DFT results

| crystal | system | functional | remark | result |
|---|---|---|---|---|
| wurtzite ZnO doped with 50% Ca on the cation sites | stress-free, single Zn24Ca24O48 special quasirandom structure, lowest-barrier path found without constraints for polarization reversal in 48 formula units | r²SCAN+rVV10 | not checked against measurements | switching barrier E_b 11.5 meV per formula unit |
| aqueous conversion of [Cu(C6H6NO6)(H2O)]²⁻ (roughly tetrahedral, singlet, ligand bound by 1 amine N and 2 carboxyl O) to [Cu(C6H6NO6)]²⁻ (tetrahedral, singlet, ligand bound by 1 amine N and 3 carboxyl O) | balanced by liquid water; ligand, in any protonation state: nitrilotriacetate | ωB97M-V/SMD//B3LYP-D4 with no outer waters | not checked against measurements | standard Gibbs energy change at 25 °C 0.4 kJ/mol |